* Sr$_2$IrBiN (P4/mmm): r2SCAN+rVV10 avg. Bader vol. (Sr) 19.1 Å³, avg. Bader vol. (Ir) 28.1 Å³, avg. Bader vol. (Bi) 42.7 Å³, avg. Bader vol. (N) 13.5 Å³